Calculated properties

V$_2$O$_4$·H$_2$O (Fmm2), bands: r2scan; DFT-r2SCAN; frontier d-band width: 1.59 eV; dominant hopping parameter t for the frontier d bands: 0.164 eV; number of dimensions spanned by the strong hopping paths: 2; spread of the on-site energies of the frontier d orbitals: 0.00 eV
Sr2CuWO6 (I4/m); DFT-PBEsol; frontier d-band width: 1.51 eV; dominant hopping parameter t for the frontier d bands: 0.159 eV; number of dimensions spanned by the strong hopping paths: 3; spread of the on-site energies of the frontier d orbitals: 0.52 eV
vanadyl hydroxide (C2/c), bands: r2scan; DFT-r2SCAN; frontier d-band width: 2.18 eV; dominant hopping parameter t for the frontier d bands: 0.240 eV; number of dimensions spanned by the strong hopping paths: 2; spread of the on-site energies of the frontier d orbitals: 1.13 eV